Computed values

PBEsol predicts that matlockite-type GdOCl has a cell volume per atom of 17.3 Å³ per atom.

r2SCAN+D3(BJ) gives Hf3S2 [I4/mmm, tetragonal] a frequency of the lowest Γ-point optical mode (negative values denote imaginary frequencies) of 87.97 cm^-1.

SevenNet-l3i5 (machine-learned potential) gives AgNi2AlO4 [I-42m, tetragonal] (-1.2% (110) biaxial strain) a frequency of the lowest Γ-point optical mode (negative values denote imaginary frequencies) of 49.42 cm^-1.

r2SCAN gives LaY3Sc4Sb4 [I4mm] an enthalpy of formation of -1.01 eV/atom.